First-principles data

r2SCAN with HSE06 band edges run on GaAl7N8 (space group Cm), In dopant on an Al site, an ordered alloy, on the 2a site with 4 N neighbours at a mean 1.90 Å, in the growth that favours it most, with chemical potentials relative to the elements of 0 eV for In and -2.23 eV for Al (remark: not checked against measurements) finished: ΔE_f(q = 0) with the Fermi energy at the VBM = 1.41 eV, ΔE_f(q = -1) with the Fermi energy at the VBM = 7.10 eV, ΔE_f(q = -2) with the Fermi energy at the VBM = 12.36 eV, formation energy with the Fermi level at midgap = 1.41 eV
HSE06 on r2SCAN geometries run on amorphous 1:1:4 indium-gallium-zinc oxide, O atom (bonded to 1 In and 3 Zn at 1.96 to 2.16 Å), defect-free, quenched sample 4 (remark: such values missed their lab check; a learned potential made the glass) finished: ¹⁷O C_Q = -2.37 MHz
r2SCAN+rVV10 run on single W adatom on 1L-WSe2 (remark: this method missed its lab check on metal adatoms; the adatom is metastable, as it's lower once it enters or rearranges the surface) finished: ΔE_ads from the free atom (negative = exothermic) = -1.177 eV
r2SCAN+rVV10 run on MoCl5 adsorbed on hydroxylated α-quartz SiO2(0001) with 9.7 geminal OH groups per nm², coverage 0.70 per nm², intact finished: slab deformation energy = 0.36 eV, energy cost of distorting the adsorbate from its free geometry to its adsorbed geometry = 0.45 eV, interaction energy (E_int) of the distorted fragments, adsorbate and surface = -1.69 eV, nonlocal dispersion contribution to the adsorption energy = -0.43 eV, ZPE change on adsorption = 0.02 eV, highest harmonic wavenumber of the adsorbate = 409 cm^-1
harmonic transition-state theory on optB88-vdW//rev-vdW-DF2 run on dissociation of adsorbed CH3C(C)CH into adsorbed CH3C(C)C and H on Ru(0001) (remark: the same calculation in rev-vdW-DF2 missed its lab check on barriers) finished: base-10 logarithm of the forward reaction rate constant in s⁻¹ at 200 °C = 6.8, base-10 logarithm of the forward reaction rate constant in s⁻¹ at 300 °C = 7.9, base-10 logarithm of the forward reaction rate constant in s⁻¹ at 400 °C = 8.7, log10 of the backward rate constant in site⁻¹ s⁻¹ at 300 °C and unit coverages = 8.4
ωB97M-V//ωB97X-D3(BJ) run on gas-phase dissociative ionization e⁻ + CH2(SiMe3)2 → (CH3)3SiCHSi(CH3)3 + H⁺ + 2 e⁻, parent molecule: bis(trimethylsilyl)methane (remark: not checked against measurements) finished: thermodynamic threshold energy at 0 K = 17.65 eV
LAK on r2SCAN geometries run on amorphous InGaZnO4 (a-InGaZnO4), O atom (bonded to 2 In, 1 Ga and 1 Zn; 3.75 Å from the defect) at an O vacancy (charge +2; the missing O was bonded to 1 In, 1 Ga and 1 Zn; nearest metals In at 2.1 Å, Ga at 2.3 Å, Zn at 2.4 Å, In at 3.0 Å and In at 3.4 Å) (remark: such values missed their lab check; a learned potential made the glass) finished: ¹⁷O C_Q = -1.83 MHz
DFT (PBEsol) run on Pt (space group Fm-3m), W on Pt's site (remark: this method missed its lab check) finished: relaxation volume = 0.1 Å³, formation energy sensitivity to equibiaxial tensile strain in the (111) plane, ∂E_form/∂ε = -1 meV/%, strain derivative of the defect formation energy under uniaxial tension along [100] = 0 meV/%
transition-state theory on HSE06-D3(BJ)//r2SCAN+rVV10 run on Cu2O(100) with 5.6 bridging OH per nm² (a model of copper's native oxide), reaction O-H* + HfCp(NMe2)3 → O-Hf(C5H5)(NMe2)2* + HNMe2 (HfCp(NMe2)3 = (cyclopentadienyl)tris(dimethylamido)hafnium), 1.43 nm² cell, gas at 10 Pa (remark: r2SCAN+rVV10 missed its lab check on sticking probabilities) finished: Arrhenius activation energy referenced to the adsorbed state at 250 °C = 0.19 eV, log10 of the forward rate constant from the adsorbed state (s⁻¹) at 250 °C = 9.8, lg(k_rev/s⁻¹), T = 250 °C = 6.7, log10 of the reactive sticking coefficient at 250 °C = 0.0
PBEsol + Landauer transport run on interstitial H at the Σ3 (112)[1-10] STGB in CsCl-structured RuAl, 2.29 solute atoms per nm² (remark: the same calculation in r2SCAN missed its lab check on pure metals' clean boundaries) finished: excess specific resistance relative to the clean boundary = -0.020 fΩ m², ASR (area-specific resistance) = 0.602 fΩ m², mean electron reflectance = 45.1 %, Landauer conductance per unit cross-sectional area = 0.7501 ×10¹⁵ S/m²
r2SCAN+rVV10//rev-vdW-DF2 run on atomic N adlayer on the Si/Ti-terminated C54-TiSi2(131) surface (a < b < c), 1.11 nm² cell (remark: not checked against measurements) finished: average formation energy per adsorbate at a coverage of 0.9 nm⁻², relative to gas-phase N2 = -1.74 eV, average formation energy per adsorbate at a coverage of 3.6 nm⁻², relative to gas-phase N2 = -1.55 eV
rev-vdW-DF2 run on SiH2CH3 adsorbed on the Si-terminated TaSi2(10-12) surface finished: Bader charge on the adsorbate (net) = -0.41 e, work-function difference between the surface with and without the adsorbate, one adsorbate per 1.53 nm² = -0.27 eV, highest harmonic vibrational frequency of the adsorbate = 3032 cm^-1